Simulation summary

triclinic CdIn₇P₄As₃Sb (space group P1), far pair
functional: r2SCAN+SOC
calculated ε(lowest unoccupied) − ε(highest occupied): 0.000 eV

trigonal Sr₃Pd₆Bi₂Sb (space group P-3m1), neutral antimony-on-bismuth antisite (Sb(Bi)), 36-atom cell, from the pure elements
functional: GAM
remark: doubtful: it includes the strain energy of another functional's geometry
formation energy: -0.30 eV

rock-salt titanium nitride, substitutional platinum on the titanium site (Pt(Ti)), 1 in 27
functional: r²SCAN
N(E) within ~0.4 eV of EF: 0.455 states/eV per atom

tetragonal RuO₂ (ruthenium dioxide) (space group P4₂/mnm)
functional: WC
calculated bandgap energy: 0.00 eV
experiment: band gap 0 eV (rutile, metallic, no gap)

triclinic ZrSOI₂ (space group P-1)
functional: LDA
remark: doubtful: it includes the strain energy of another functional's geometry
ΔH_mix relative to ZrS₂I₂ (P-1) and ZrO₂I₂ (P-1): -68.86 meV atom⁻¹

TlSe-type InGaSe₂, neutral indium monovacancy (V(In)), 32-atom cell, from the pure elements
functional: SOGGA
remark: doubtful: it includes the strain energy of another functional's geometry
formation energy: 1.10 eV

rhombohedral Sr₃V₂O₈ (strontium orthovanadate) (space group R-3m), substitutional iridium on the strontium site (Ir(Sr)) (10-fold site), 1 in 6
functional: PBEsol
substitution energy E_sub: 10.85 eV

monoclinic Ta₅Nb₃Co₈ (space group Cm)
functional: r2SCAN+rVV10
N(E) within ~0.4 eV of EF: 0.610 states/eV per atom